{"formula": "the reaction IrCp(CO)2* + O* → IrCp(CO)* + CO2* on Ir(111) precovered with 5.0 O per nm²", "case": "1.61 nm² cell", "xc": "rev-vdW-DF2", "Ir-C distance in the transition state (breaking bond) [Å]": 2.42, "C-O distance in the transition state (forming bond) [Å]": 1.84, "magnitude of the transition state's imaginary frequency (rigid slab) [cm-1]": 366, "net Bader charge on the adsorbate in the transition state [e]": -0.49, "zero-point correction to the forward barrier [eV]": -0.04}